Task: estimate the PET-MAD-S 1.6 (machine-learned potential) result for the (010) surface of NbVP2 (Imm2) (4.9 Å film).
Answer: surface energy per unit area 2.84 J m⁻²

Task: estimate the optB88-vdW result for a two-dimensional structure of SnBiSbTe₄ (R3m) (number of layers: 2) (remark: doubtful).
Answer: electron affinity χ 4.34 eV

Task: estimate the hybrid DFT (HSE06) result for K₄BePAs(112̄0) surface (R3m) (14.2 Å thin film).
Answer: electron affinity χ 2.02 eV

Task: estimate the DFT (LDA) result for LaNiBN(001) surface (P4/nmm) (22.1 Å thin film).
Answer: vacuum work function 2.53 eV

Q: What does DFT (PBE) give for As incorporated on the Ge sublattice in B20 cobalt monogermanide (P2₁3) (site fraction 1/16)?
A: The unit-cell parameter a is 4.640 Å, the avg. dopant–NN distance (13 neighbors) is 2.671 Å and the volumetric strain based on volume per atom is 0.233 %.

Q: What does DFT (PBEsol) give for the (10-10) surface of MnCoS2 (P-3m1) (8.5 Å film)?
A: The average nearest-neighbour interatomic distance is 2.228 Å, the distance between the top and bottom atomic planes of the slab is 7.440 Å and the smallest interatomic separation is 2.179 Å.

Task: estimate the PBE+D3 result for a two-dimensional structure of alpha-tin(II) oxide (number of layers: 3).
Answer: E_vac − E_VBM 4.28 eV
Experiment gives SnO (P4/nmm) an ionisation energy of 4.65 eV (film, p-type, measured in air, photoelectron spectroscopy in air).

Task: estimate the DFT (PBE) result for Hg incorporated on the Ag sublattice in delafossite silver chromium dioxide (R3̄m) (site fraction 1/7) (remark: not the ground state).
Answer: unit-cell parameter a 3.005 Å, c-axis length 19.13 Å, avg. dopant–NN distance (2 neighbors) 2.391 Å and volumetric strain based on volume per atom 1.361 %

Q: What does optB86b-vdW give for GaAlNP(112̄0) surface (P3m1) (7.0 Å thin film)?
A: The E_vac − E_VBM is 5.40 eV.

Task: estimate the PET-MAD-S 1.6 (machine-learned potential) result for Se incorporated on the As sublattice (site 2 of 3) in ordered In₀.₄Al₀.₆As (Cm) (site fraction 1/15).
Answer: substitution energy -0.42 eV

Task: estimate the DFT (PBE) result for wurtzite Si₀.₅Ge₀.₅(112̄0) surface (P6₃mc) (5.9 Å slab, dangling bonds saturated with H).
Answer: electron affinity χ 2.93 eV

Q: What does DFT (r2SCAN) give for In substituting for Cd in α-CdSO4 (Pmn21) (1 in 4) (remark: doubtful: it includes the strain energy of another functional's geometry)?
A: The substitution energy is 1.21 eV.

Task: estimate the PBE+D3(BJ) result for BiSb₃Se₂Te₄ (Cm).
Answer: atomic volume 30.2 Å³/atom

Task: estimate the DFT (PBE) result for a neutral missing Al atom (site 1 of 2) in ordered Ga₀.₅Al₀.₅N (Cm) (32-atom supercell under -3.6% (100) biaxial strain ({0001} of the parent hexagonal lattice), pure-element chemical potentials).
Answer: E_form 8.82 eV

Q: What does DFT (PBEsol) give for a film, in (001) orientation, of MgPt₂Al (≈10-Å-thick layer with the outermost Mg substituted by Ag, indices in the ordered crystal's lattice basis)?
A: The average nearest-neighbour interatomic distance is 2.554 Å, the thickness between the outermost atoms is 8.749 Å and the shortest interatomic distance between a substituted site and the remainder of the film is 2.745 Å.

Q: What does DFT (PBEsol) give for a (110) film of Li (about 7 Å thick, with Ca for the outermost Li)?
A: The electronic DOS in a window of about ±0.2 eV centered on the Fermi energy is 1.548 states/eV per atom.